Relaxed structures from a DFT study of an O vacancy near the interface of amorphous Al2O3 on amorphous InGa3Zn2O8

They can include metastable forms and reference structures, such as a clean host or a free molecule. Learned potentials proposed many of the starting structures, and made any amorphous part.

A reaction's end (Al52Ga30H2In10O157Zn20, charge +2), relaxed in r2SCAN:
271
Lattice="11 0 0 0 11 0 0 0 25.3497" pbc="T T T"
O 7.889 9.358 0.249
O 0.238 9.913 0.25
Ga 8.342 3.881 0.272
In 2.541 4.074 0.444
Zn 7.591 0.285 0.728
H 2.891 10.032 0.947
Zn 3.676 0.849 1.031
Ga 5.574 5.272 0.986
O 5.965 7.164 1.01
Ga 9.598 9.063 0.961
Ga 3.153 7.418 1.082
O 8.802 5.463 1.238
O 3.708 5.642 1.181
In 10.789 6.149 1.158
O 1.33 7.64 1.19
O 5.721 3.127 1.29
O 9.051 2.804 1.603
O 0.323 0.951 1.712
Zn 0.027 2.873 1.667
O 2.807 2.516 1.768
Zn 1.555 10.237 1.898
O 6.297 0.256 2.182
O 8.996 10.518 2.162
O 0.645 4.557 2.397
O 9.871 7.787 2.404
O 4.034 8.28 2.518
Ga 6.107 2 2.668
O 5.906 5.465 2.868
O 3.157 0.278 2.957
Zn 8.299 6.385 2.952
Ga 5.551 7.3 3.031
Ga 10.259 0.391 3.178
Zn 8.794 3.576 3.33
O 7.209 7.896 3.482
In 7.355 9.94 3.502
Ga 2.883 2.122 3.575
Ga 3.96 9.8 3.617
O 0.499 9.96 3.587
Zn 4.809 4.423 3.927
Ga 10.915 8.174 3.895
O 4.738 2.317 3.954
O 7.318 2.365 4.007
Ga 1.324 5.08 3.998
O 1.321 6.929 4.041
O 9.992 1.905 4.209
O 2.957 4.239 4.387
O 8.771 5.139 4.377
O 5.535 9.884 4.53
O 8.752 10.659 4.934
O 1.752 1.769 4.969
O 4.619 7.287 5.044
Zn 1.603 10.822 5.117
O 2.979 9.42 5.175
Ga 8.374 1.477 5.289
Zn 2.61 7.509 5.383
O 10.133 7.962 5.527
Ga 5.605 2.367 5.636
O 5.95 4.217 5.626
O 0.663 4.586 5.675
Zn 10.863 2.756 5.805
Ga 4.931 8.987 6.1
O 6.808 1.171 6.345
In 7.882 4.889 6.297
Zn 4.924 5.884 6.277
In 2.508 3.707 6.535
Zn 10.806 6.277 6.468
O 8.938 2.776 6.552
In 9.098 9.426 6.645
O 0.485 10.356 6.662
O 4.147 2.405 6.779
O 6.971 9.052 7.039
O 1.56 7.169 7.068
O 4.7 10.559 7.131
O 0.987 2.482 7.512
O 9.346 5.666 7.472
O 6.34 6.083 7.544
O 3.668 5.139 7.596
Ga 0.891 8.788 7.63
Ga 6.498 10.772 7.689
Zn 1.476 0.579 7.793
O 4.262 8.11 7.804
O 8.615 0.013 8.183
O 10.172 8.614 8.318
Ga 4.485 1.869 8.49
In 8.056 2.201 8.476
Zn 2.978 6.729 8.678
Ga 3.889 9.836 8.705
O 7.152 4.048 8.803
Ga 5.435 4.829 8.812
In 6.208 7.791 8.811
O 2.03 9.522 8.828
O 3.141 0.734 8.928
O 6.164 1.232 8.877
Ga 0.36 2.763 9.252
Zn 8.831 5.137 9.254
O 9.628 3.217 9.561
O 4.486 3.343 9.6
O 5.646 9.749 9.572
O 0.202 0.858 9.672
O 1.624 3.976 9.822
O 4.876 6.28 9.899
O 7.86 7.235 9.904
Ga 9.585 7.86 9.874
Ga 9.539 10.947 9.861
Zn 1.873 0.04 10.359
O 10.125 6.202 10.39
O 2.121 6.946 10.521
O 8.225 1.034 10.623
Zn 6.331 0.269 10.681
Ga 3.1 3.344 10.802
O 9.84 9.437 10.925
In 0.809 5.395 11.217
O 3.044 9.805 11.232
O 2.429 1.751 11.472
In 9.169 2.624 11.714
Zn 7.89 6.329 11.732
Ga 4.473 6.351 11.73
Ga 2.223 8.297 11.826
O 3.539 4.683 12.015
O 5.282 1.067 12.082
O 0.022 3.532 12.073
O 8.182 4.469 12.115
O 6.103 6.95 12.335
Zn 3.652 0.175 12.504
O 10.283 1.047 12.794
Ga 1.052 1.569 12.761
Ga 9.88 9.115 12.816
O 3.503 7.47 12.916
O 8.513 7.866 12.923
O 0.656 8.337 12.937
O 0.697 5.658 13.297
O 1.947 0.044 13.445
Ga 6.173 1.899 13.423
Ga 6.752 8.262 13.514
O 8.023 2.131 13.624
O 5.977 3.71 13.659
O 6.575 10.06 13.745
Zn 4.085 4.138 13.762
Al 7.82 4.119 13.817
Al 0.173 4.081 13.864
O 1.387 2.788 14.034
Al 0.729 7.096 14.255
O 9.714 10.027 14.407
Ga 9.444 0.945 14.57
O 9.534 4.052 14.577
O 7.497 5.636 14.771
Al 3.758 7.524 14.762
O 4.204 5.726 14.985
O 5.524 1.382 15.124
O 5.767 7.635 15.053
O 3.387 9.321 15.057
Al 2.014 10.488 15.098
O 2.115 6.858 15.259
O 10.346 7.303 15.297
Al 6.487 10.858 15.292
O 3.31 3.455 15.514
Al 5.876 5.809 15.606
Al 8.79 6.507 15.706
Al 1.514 2.526 15.809
O 0.843 4.32 15.842
Al 2.547 5.171 15.846
O 8.08 0.375 15.906
O 10.554 1.923 15.864
Al 9.961 9.013 15.923
O 2.322 0.955 16.023
O 0.697 9.672 16.014
O 8.28 8.228 16.062
Al 4.812 2.719 16.168
Al 9.838 3.581 16.367
O 5.843 4.149 16.468
O 5.76 9.828 16.497
Al 6.606 8.234 16.714
Al 4.09 9.378 16.701
O 8.142 2.891 16.948
O 9.029 5.205 16.925
O 4.119 7.674 17.024
O 6.717 6.4 17.164
Al 7.357 4.444 17.356
Al 8.034 1.228 17.466
O 2.638 5.334 17.596
O 4.369 1.969 17.664
Al 1.193 9.642 17.745
O 2.96 10.209 17.651
O 1.619 2.587 17.752
Al 2.749 1.037 17.901
Al 2.939 7.006 18.147
O 10.251 9.14 18.098
O 10.399 3.492 18.183
O 1.47 7.983 18.229
O 6.602 0.659 18.342
Al 1.27 4.361 18.332
O 6.926 8.582 18.439
O 9.425 0.827 18.489
Al 10.995 1.818 18.518
O 0.981 0.229 18.57
O 0.198 5.751 18.613
Al 9.531 5.082 18.941
Al 7.316 6.874 18.911
Al 10.823 7.467 18.945
O 7.565 4.802 19.082
O 9.063 6.891 19.075
Al 5.189 1.604 19.215
Al 6.449 10.101 19.343
Al 9.496 10.249 19.346
O 3.454 0.97 19.68
O 4.83 9.37 19.714
O 3.517 6.832 19.793
O 1.974 4.261 20.062
O 6.038 6.49 20.093
O 0.551 1.909 20.237
O 5.972 2.97 20.161
O 7.995 10.074 20.258
Al 1.063 0.16 20.462
Al 6.221 4.754 20.525
O 5.754 0.51 20.643
O 2.208 9.77 20.647
O 9.822 4.719 20.672
O 0.247 7.538 20.677
Al 4.966 7.845 20.683
Al 3.886 10.524 20.685
Al 2.992 5.529 20.833
O 10.511 10.336 20.757
Al 1.358 3.064 21.223
Al 6.572 1.879 21.501
O 4.437 4.703 21.475
Al 0.075 5.862 21.508
Al 1.794 8.158 21.554
O 6.266 8.539 21.764
O 1.823 6.245 21.939
Al 7.614 9.568 21.922
O 8.255 2.355 22.006
O 3.649 8.127 21.958
O 7.219 4.902 22.066
Al 8.923 4.249 22.163
O 1.054 0.429 22.289
O 2.748 2.507 22.264
O 0.432 3.961 22.384
O 3.976 10.927 22.538
Al 10.661 10.169 22.561
Al 4.186 3.46 22.707
O 9.136 9.069 22.706
O 9.824 6.045 22.757
O 7.107 0.071 22.929
O 5.641 2.468 22.904
Al 2.555 0.883 22.959
O 0.855 8.841 23.056
Al 8.418 1.338 23.468
Al 6.611 5.756 23.504
Al 9.27 7.486 23.518
Al 4.253 7.919 23.571
Al 5.402 10.797 23.639
O 5.058 6.411 23.761
O 9.939 0.474 23.858
O 9.273 3.801 23.974
Al 0.047 3.912 24.055
O 7.633 7.097 24.052
O 5.4 9.143 24.307
O 4.067 3.545 24.474
O 2.107 0.569 24.677
O 2.875 8.079 24.685
Al 5.713 2.612 24.831
Al 1.027 8.38 24.809
O 7.523 1.887 24.913
O 6.653 4.526 24.879
H 2.422 10.672 24.919
O 5.016 0.899 24.988
O 0.512 2.531 25.035
O 0.9 5.119 25.01
O 10.259 7.698 24.987
Al 6.677 8.173 25.117
Al 0.25 0.749 25.177

A reaction's end (Al52Ga30H2In10O157Zn20, charge +2), relaxed in r2SCAN:
271
Lattice="11 0 0 0 11 0 0 0 25.3497" pbc="T T T"
Ga 8.415 3.977 0.228
O 7.902 9.35 0.224
In 2.474 3.999 0.285
H 3.707 9.797 0.319
O 0.332 10.057 0.295
Zn 7.527 0.291 0.681
Zn 3.603 0.988 0.689
H 4.225 9.935 0.835
Ga 5.529 5.12 0.914
O 6.014 7.069 0.854
Ga 3.187 7.323 1.038
Ga 9.618 9.178 0.959
O 3.686 5.557 1.091
O 5.754 3.107 1.219
O 8.921 5.563 1.163
In 10.903 6.315 1.232
O 1.461 7.954 1.292
O 8.98 2.904 1.616
Zn 10.935 3.081 1.639
O 0.319 1.17 1.697
O 2.919 2.547 1.696
Zn 1.419 10.052 1.936
O 6.246 0.255 2.138
O 8.96 10.615 2.118
O 0.682 4.68 2.428
O 9.891 7.874 2.408
O 4.088 8.171 2.472
O 3.041 0.009 2.562
Ga 5.996 1.987 2.635
Ga 5.681 7.268 2.73
O 5.862 5.416 2.788
Zn 8.394 6.414 2.925
Ga 10.219 0.565 3.076
Ga 2.801 1.809 3.345
Zn 8.648 3.585 3.365
O 7.225 7.921 3.381
In 7.298 9.98 3.47
Ga 3.878 9.682 3.582
O 0.316 10.068 3.597
O 4.579 2.271 3.893
Zn 4.711 4.449 3.888
O 7.178 2.357 4
Ga 10.826 8.275 3.972
Ga 1.312 5.176 4.057
O 1.212 7.026 4.096
O 9.855 1.954 4.238
O 8.655 5.165 4.382
O 5.451 9.907 4.472
O 2.992 4.652 4.641
O 1.711 1.748 4.769
O 2.749 9.476 5.008
O 8.603 10.668 4.96
Zn 1.427 10.863 5.125
O 4.508 7.397 5.238
Ga 8.23 1.474 5.301
Zn 2.542 7.583 5.456
O 9.983 7.976 5.548
Ga 5.46 2.351 5.598
O 5.823 4.205 5.604
O 0.562 4.596 5.675
Zn 10.682 2.848 5.832
Ga 5.069 8.971 6.099
O 6.66 1.167 6.344
In 7.733 4.923 6.304
Zn 4.763 5.857 6.295
In 2.428 3.754 6.546
Zn 10.701 6.296 6.465
O 8.79 2.79 6.555
In 9 9.468 6.656
O 0.339 10.361 6.665
O 4.02 2.393 6.768
O 6.862 9.044 7.021
O 1.442 7.185 7.093
O 4.604 10.484 7.107
O 0.903 2.462 7.454
O 9.247 5.651 7.455
O 6.225 6.087 7.544
Ga 0.767 8.796 7.648
O 3.583 5.126 7.696
Ga 6.387 10.773 7.746
Zn 1.399 0.551 7.805
O 4.143 8.094 8.015
O 8.501 0.018 8.19
O 10.05 8.634 8.336
Ga 4.397 1.901 8.487
In 7.966 2.225 8.492
Zn 2.884 6.721 8.729
Ga 3.794 9.827 8.719
O 7.074 4.071 8.827
Ga 5.348 4.83 8.841
O 1.892 9.603 8.804
O 3.092 0.73 8.928
O 6.078 1.277 8.879
In 6.098 7.77 8.874
Ga 0.293 2.759 9.212
Zn 8.751 5.149 9.246
O 9.571 3.23 9.547
O 5.653 9.811 9.531
O 4.421 3.335 9.634
O 0.129 0.868 9.66
O 1.558 3.956 9.815
Ga 9.469 10.949 9.85
O 7.779 7.24 9.927
Ga 9.497 7.871 9.896
O 4.865 6.243 9.986
Zn 1.811 0.052 10.363
O 10.039 6.206 10.395
O 2.018 6.943 10.524
O 8.174 1.056 10.62
Zn 6.283 0.304 10.681
Ga 3.029 3.342 10.822
O 9.784 9.451 10.932
In 0.725 5.386 11.206
O 3.016 9.789 11.185
O 2.385 1.729 11.474
In 9.148 2.619 11.714
Zn 7.867 6.31 11.748
Ga 4.476 6.31 11.798
Ga 2.206 8.28 11.82
O 3.499 4.66 12.048
O 5.252 1.052 12.112
O 10.993 3.527 12.079
O 8.158 4.453 12.134
O 6.098 6.927 12.393
Zn 3.623 0.146 12.489
O 10.264 1.039 12.799
Ga 1.035 1.541 12.781
Ga 9.868 9.113 12.814
O 3.487 7.466 12.924
O 8.512 7.854 12.932
O 0.644 8.334 12.933
O 0.68 5.647 13.289
Ga 6.162 1.879 13.443
O 1.932 0.012 13.451
Ga 6.76 8.255 13.54
O 8.013 2.117 13.637
O 5.966 3.691 13.687
Zn 4.071 4.105 13.778
Al 7.815 4.097 13.837
O 6.588 10.052 13.772
Al 0.167 4.069 13.865
O 1.391 2.779 14.03
Al 0.73 7.085 14.241
O 9.72 10.024 14.406
Ga 9.44 0.945 14.58
O 9.532 4.038 14.584
O 7.501 5.613 14.795
Al 3.756 7.511 14.785
O 4.209 5.712 14.99
O 5.784 7.621 15.079
O 3.394 9.313 15.06
Al 2.014 10.468 15.112
O 5.532 1.369 15.151
O 2.109 6.84 15.254
O 10.353 7.292 15.285
Al 6.498 10.85 15.318
O 3.308 3.441 15.531
Al 5.879 5.795 15.625
Al 8.805 6.49 15.709
Al 1.511 2.511 15.81
O 0.833 4.308 15.835
Al 2.538 5.156 15.845
O 8.097 0.365 15.922
O 10.567 1.919 15.867
Al 9.971 8.998 15.897
O 2.321 0.942 16.024
O 0.694 9.655 16.034
O 8.301 8.216 16.075
Al 4.82 2.713 16.183
Al 9.867 3.587 16.378
O 5.853 4.139 16.498
O 5.772 9.811 16.517
Al 6.628 8.221 16.727
Al 4.1 9.367 16.706
O 8.17 2.888 16.946
O 9.067 5.207 16.935
O 4.11 7.654 16.993
O 6.743 6.382 17.183
Al 7.392 4.44 17.358
Al 8.06 1.228 17.476
O 2.629 5.324 17.591
O 2.954 10.187 17.646
O 4.372 1.944 17.666
O 1.627 2.581 17.754
Al 1.189 9.621 17.772
Al 2.752 1.016 17.901
Al 2.951 6.992 18.137
O 10.414 3.497 18.221
O 10.292 9.132 18.164
O 6.628 0.641 18.342
O 1.479 7.954 18.25
Al 1.309 4.34 18.379
O 9.456 0.844 18.501
Al 0.023 1.825 18.545
O 6.957 8.562 18.45
O 1.001 0.231 18.582
O 0.241 5.719 18.753
Al 7.355 6.864 18.918
Al 9.558 5.061 19.013
Al 10.846 7.457 19.007
O 7.618 4.758 19.093
O 9.095 6.866 19.107
Al 5.201 1.563 19.203
Al 6.484 10.079 19.356
Al 9.559 10.277 19.367
O 3.467 0.935 19.681
O 3.599 6.809 19.749
O 4.848 9.355 19.677
O 6.021 2.917 20.135
O 2.082 4.215 20.056
O 6.085 6.452 20.087
O 8.052 10.084 20.243
O 0.598 1.931 20.257
Al 1.129 0.179 20.473
Al 6.242 4.712 20.495
O 5.774 0.46 20.631
Al 5.021 7.832 20.64
O 2.224 9.743 20.624
O 0.252 7.538 20.741
Al 3.903 10.483 20.689
O 9.809 4.746 20.794
Al 3.079 5.511 20.793
O 10.557 10.389 20.786
Al 1.478 3.034 21.252
O 4.51 4.668 21.434
Al 6.608 1.806 21.463
Al 0.192 5.828 21.543
Al 1.838 8.161 21.553
O 6.36 8.527 21.672
O 8.314 2.244 21.947
O 1.947 6.279 21.882
O 3.72 8.155 21.92
Al 7.717 9.527 21.892
O 7.261 4.833 22.024
Al 8.849 3.997 22.085
O 1.151 0.441 22.288
O 2.86 2.45 22.252
O 0.632 4.042 22.374
O 4.024 10.891 22.531
Al 10.754 10.226 22.579
Al 4.264 3.429 22.672
O 9.234 9.072 22.716
O 7.188 0.03 22.889
O 5.738 2.467 22.859
O 10.274 6.082 23.041
Al 2.623 0.852 23.058
O 0.933 8.89 23.065
Al 8.492 1.266 23.456
Al 6.709 5.73 23.45
Al 4.306 7.879 23.525
Al 9.453 7.51 23.556
Al 5.478 10.745 23.569
O 5.157 6.394 23.659
O 10.059 0.531 23.858
O 9.28 3.864 23.876
Al 0.016 4.374 23.96
O 7.778 7.057 23.965
O 5.497 9.083 24.208
O 4.149 3.537 24.439
O 2.17 0.734 24.741
O 2.932 8.028 24.663
Al 5.829 2.588 24.759
O 6.716 4.506 24.828
Al 1.119 8.529 24.811
O 5.171 0.877 24.904
O 7.612 1.877 24.863
O 0.521 2.863 25.029
O 1.007 5.39 25.046
Al 6.773 8.12 25.01
O 10.357 7.85 25.058
Al 0.42 0.965 25.169
